Simulation summary

vdW-DF2 run on atomic F/ZrN(100), clean surface, 0.73 adsorbates per nm² finished: min. d(F–Zr), adsorbate F to surface Zr = 2.00 Å